DFT results

Within DFT-PBEsol, an isolated [110] nanowire with a diameter of 0.61 nm, made of Co in Fm$\bar{3}$m, no. 225 (periodic cell of 7 atoms, current parallel to the wire, at 300 K) (remark: not checked against measurements; a lower magnetic state may have been missed) is found to have a ballistic electrical conductance for a chemical potential shift of -0.2 eV of 6.57 G₀, a ballistic electrical conductance for a chemical potential shift of -0.1 eV of 7.37 G₀, a ballistic electrical conductance for a chemical potential shift of +0.1 eV of 6.98 G₀ and a ballistic electrical conductance for a chemical potential shift of +0.2 eV of 7.39 G₀.

An isolated [110] nanowire with a diameter of 0.6 nm, made of W in Im$\bar{3}$m, no. 229 (periodic cell of 8 atoms, current parallel to the wire, at 300 K) was studied in PBEsol on rescaled r2SCAN geometries (remark: not checked against measurements), where its ballistic electrical conductance for a chemical potential shift of -0.2 eV equals 4.33 G₀, its ballistic electrical conductance for a chemical potential shift of -0.1 eV equals 5.12 G₀, its ballistic electrical conductance for a chemical potential shift of +0.1 eV equals 3.18 G₀ and its ballistic electrical conductance for a chemical potential shift of +0.2 eV equals 2.25 G₀.